Computed values

RPBE gives Cu [Fm-3m, no. 225] (under uniaxial tension along [110], all other stress components relaxed) (remark: not checked against measurements) an ε_eng at peak tensile stress of 7.5 %.
r2SCAN meta-GGA gives Ge [Fd-3m] (in tension along [211], other stresses relaxed) (remark: not checked against measurements) an ε_eng at peak tensile stress of 20 %.
r2SCAN meta-GGA gives LiTaO3 [R3c, no. 161] (LiNbO3 prototype, [0001] tensile loading, all other stresses zero) (remark: not checked against measurements; in r2SCAN an instability sets in before the peak) an ε_eng at peak tensile stress of 20 %.
r2SCAN meta-GGA predicts that NiSi [Pnma, no. 62] (isostructural with MnP, axes chosen so that b < a < c, pulled parallel to [011], only the axial stress nonzero) (remark: not checked against measurements; the structure may change to another form before the highest stress; the functionals may not fail in the same way; not well converged with the k-mesh, so an early peak may not be real; the crystal gives way abruptly) has an ε_eng at peak tensile stress of 19.4 %.